{"formula": "rhombohedral BaTiO3", "case": "Ar in an interstitial position (Ar_i)", "xc": "DD-RSH-CAM", "remark": "the carriers may be the host's own; a lower state may be missing; the guest may have taken a host atom's site; a charge may not be stable; this method missed its lab check", "(+3/+4) charge transition level above the VBM [eV]": 1.22, "(+3/+4) charge transition level below the CBM [eV]": 4.08}